gas-phase dissociation Ir(acac)(C2H4) → Ir(C2H4) + acac, acac: acetylacetonato by ωB97M-V//ωB97X-D3(BJ) (remark: not checked against measurements) -> bond cleavage energy at 0 K 3.66 eV
Si(100)-(2×1) with two F atoms per dimer, one at each end, C atom (in CH3; bonded to 3 H, and to Si of the surface) of reacted AlMe2Cl (split into CH3AlClF (with F from the slab, on F) and CH3 (on Si)), coverage = 0.85/nm2 by r²SCAN on r²SCAN+rVV10 geometries (remark: other products may be lower) -> ground-state Bader charge of C -0.73 e, Bader charge of C with the core hole (hole charge included) -1.41 e, screening electrons gained by the adsorbate with the core hole (Bader count, which overstates charge transfer) 0.28
amorphous In-Zn mixed oxide with a molar In-to-Zn ratio of 1:3, Zn atom (bonded to 4 O; 3.99 Å from the defect) (the higher in coupling of 2 such) at an O vacancy holding one H (charge -1; as H on metal; the missing O was bonded to 1 In and 3 Zn; nearest metals Zn at 1.5 Å, Zn at 1.7 Å, Zn at 1.8 Å, Zn at 2.6 Å and Zn at 2.9 Å) by HSE06 on r²SCAN geometries (remark: such values missed their lab check; a learned potential made the glass; metals trap two of the electrons, and in HSE06 such forms are almost never as stable as charge +1) -> ⁶⁷Zn C_Q -19.4 MHz
gas-phase dissociative ionization e⁻ + InMe3(OMe2) → InMe2(OMe2) + CH3⁺ + 2 e⁻ by r²SCAN-D4//ωB97X-D3(BJ) (remark: not checked against measurements) -> minimum energy thermochemically required for the reaction at 0 K 12.67 eV
gaseous CoOI, name: iodooxocobalt by B2GP-PLYP-D3(BJ)//ωB97X-D3(BJ) (remark: not checked against measurements) -> adiabatic ionization potential with rearrangement of the cation 9.80 eV, EA (adiabatic) 2.57 eV
monoclinic HfO2 [P2_1/c], iron interstitial, charge -1, spin 1/2, about C1 symmetry, nucleus: Hf with 7 O at 2.10 to 2.26 Å and 1 Fe at 2.70 Å, 2.7 Å from the atom with the most spin by r²SCAN on HSE06 geometries -> atomic spin population (Voronoi partitioning) -0.066 electrons
clean surface of InGaZnO4 in the amorphous phase, surface O atom (bonded to Ga, and to Si of the adsorbate; 0.4 Å above the adsorbate-free surface's top heavy atom) beside reacted SiH3(NMe2) (split into C2H8NSi (on O and Zn) and H (on Ga)), coverage = 0.86/nm2 by r²SCAN+rVV10 (remark: one small patch, and a learned potential made the glass; other products may be lower) -> oxygen–gallium bond length 1.82 angstrom, length of the O-Si bond to the adsorbed species 1.60 angstrom
the gas-phase reaction MoOI3 → MoI3 + O by r²SCAN-D4//PBE0-D3(BJ) (remark: not checked against measurements) -> ΔrH(298 K) 621.7 kJ mol⁻¹
amorphous In-Ga-Zn-O (In:Ga:Zn = 2:2:1), O atom (bonded to 1 In, 1 Ga and 1 Zn at 1.82 to 2.17 Å), defect-free, melt-quenched sample 6 by HSE06 on r²SCAN geometries (remark: such values missed their lab check; a learned potential made the glass) -> ¹⁷O C_Q 4.70 MHz
wurtzite Al0.75Sc0.25N with Si on 6.25% of the cation sites and compensating vacancies on 2.08% of the cation sites, (0001) film at -1% biaxial strain, one quasi-random Al32Sc12Si3N48 cell by DFT-r2SCAN (remark: not checked against measurements) -> low-frequency dielectric constant for E ⊥ c, clamped cell 9.18, κ33 (static, fixed strain) 11.82
polar dissociation of an isolated WF3(OH) molecule to WF2(OH)⁺ and F⁻ by electron impact by B2GP-PLYP-D3(BJ)//ωB97X-D3(BJ) (remark: not checked against measurements; a ground state's spin is unsure) -> minimum energy thermochemically required for the reaction at 0 K 9.82 eV
gas-phase dissociation Mo(CO)5(PMe3)⁺ → Mo(CO)4(PMe3)⁺ + CO by ωB97M-V//ωB97X-D3(BJ) (remark: not checked against measurements; far from the other functionals) -> dissociation energy at 0 K 1.47 eV
Ti [P6_3/mmc], vacancy-mediated cobalt diffusion, Ti-site substitutional–vacancy pair, vacancy also on the Ti site by DFT-r2SCAN (remark: this method missed its lab check on differences between solutes; a lower path may be missing) -> diffusion activation energy at the equilibrium vacancy concentration 2.98 eV, Ea for diffusion at constant cv 0.64 eV
V + V system (two neutral atoms in free space), lowest state found, head-on (180° c.m. scattering), c.m. energies by scalar-relativistic Hartree-Fock (remark: not checked against measurements) -> minimum interatomic separation R_min in a collision at 10 eV 1.463 angstrom, minimum interatomic separation R_min in a collision at 30 eV 1.161 angstrom, minimum interatomic separation R_min in a collision at 100 eV 0.896 angstrom, minimum interatomic separation R_min in a collision at 300 eV 0.693 angstrom, minimum interatomic separation R_min in a collision at 1000 eV 0.501 angstrom, minimum interatomic separation R_min in a collision at 3000 eV 0.3347 angstrom
SiCl4 on fluorinated α-Al2O3(1-102), terminal F density 8.2 nm⁻², bridging F density 8.2 nm⁻², molecular adsorption, coverage 0.82 nm⁻² by rev-vdW-DF2//r²SCAN+rVV10 (remark: not checked against measurements; the surface is metastable, as it has a lower form; at best metastable, as a reacted form is lower in r2SCAN+rVV10) -> Ead (negative values indicate attraction to the surface) -1.13 eV
SiO2 on Si(111) (model 2), Si atom (bonded to 4 O at 1.60 to 1.64 Å; 5.6 Å into the amorphous SiO2 from the interface) in a stack by PBEsol ΔSCF on HSE06 geometries (remark: atoms' shifts narrowly missed their lab check; one small model of the interface; the frozen core made Si's shifts 12% too large in test molecules; includes this model's interface dipole) -> ΔBE(Si 2p) vs. the mean in the Si interior 3.77 eV, Si 2p BE shift due to initial-state effects, relative to the average BE inside the Si 1.43 eV, electronic relaxation contribution to the Si 2p BE shift from the average over interior atoms of the silicon layer 2.34 eV
gas-phase dissociative electron attachment e⁻ + AlMe(NMe2) → AlMe + NMe2⁻ by PBE0-D3(BJ)//ωB97X-D3(BJ) (remark: not checked against measurements) -> minimum energy thermochemically required for the reaction at 0 K 2.01 eV
vacancy V_W in free-standing ML 2H-WSe2 (2% tensile biaxial strain) by dielectric-dependent range-separated hybrid r²SCAN -> preferred charge state when the Fermi level lies at the middle of the band gap 0.00 e, maximum stable defect charge q_max 1 e, smallest stable q (signed) -2 e
alpha-SrSi2, relaxed using the r2SCAN functional by r²SCAN with spin–orbit coupling (remark: its Fermi surface is small, so slight doping could change this greatly; it has a gap, or nearly one, in some functional, so may be no metal) -> G/A (ballistic) across (001) 0.0263 ×10¹⁵ S/m², G/A (ballistic) across (110) 0.0273 ×10¹⁵ S/m², G/A (ballistic) across (111) 0.0277 ×10¹⁵ S/m²
beta-Si3N4, tantalum atom occupying a silicon lattice site, net magnetization 0 μB (q = +1), 1 μB (q = 0) by DFT-r2SCAN (remark: such values missed their lab check) -> lattice relaxation energy in charge state +1, starting from the relaxed structure of charge state 0 0.76 eV, dimensionless Huang–Rhys coupling constant S for the defect relaxing in charge state +1 from its charge 0 geometry 16, effective vibrational quantum ħΩ at charge +1 along the generalized coordinate Q between charge states +1 and 0 37 meV, lattice relaxation energy in charge state 0, starting from the relaxed structure of charge state +1 0.71 eV, dimensionless Huang–Rhys coupling constant S for the defect relaxing in charge state 0 from its charge +1 geometry 16, effective vibrational quantum ħΩ at charge 0 along the generalized coordinate Q between charge states +1 and 0 35 meV
gas-phase dissociative ionization e⁻ + iPr-fmd → (CH3)2CHNCHNC(CH3)2⁺ + H + 2 e⁻, parent molecule: the neutral radical of the N,N'-diisopropylformamidinato ligand by ωB97M-V//ωB97X-D3(BJ) (remark: not checked against measurements) -> minimum energy thermochemically required for the reaction at 0 K 9.49 eV
Si3N4 on (1-100) GaN, model's 12 N atoms bonded to two Si and one H in the amorphous Si3N4 in a stack by PBEsol on HSE06 geometries (remark: atoms' shifts narrowly missed their lab check; one small model of the interface; includes this model's interface dipole) -> average N 1s binding-energy shift in the initial-state approximation, referenced to the mean of the nitrogen atoms inside the GaN -1.26 eV, minimum N 1s binding-energy shift in the initial-state approximation, referenced to the mean line inside the GaN -1.77 eV, maximum nitrogen 1s binding-energy shift neglecting final-state relaxation, relative to the GaN-interior mean -0.42 eV
Ba–W pair (neutral atoms, isolated), lowest state found, head-on (180° c.m. scattering), c.m. energies by scalar-relativistic ωB97M-V (remark: not checked against measurements) -> minimum interatomic separation R_min in a collision at 300 eV 1.013 angstrom, minimum interatomic separation R_min in a collision at 1000 eV 0.758 angstrom, minimum interatomic separation R_min in a collision at 3000 eV 0.559 angstrom
the product complex of the gas-phase abstraction ZrF4 + SiH3 → ZrF3 + SiH3F, doublet by PBE0-D3(BJ)//ωB97X-D3(BJ) (remark: not checked against measurements) -> ΔH_298 with respect to the isolated reactants 2.6 kJ mol⁻¹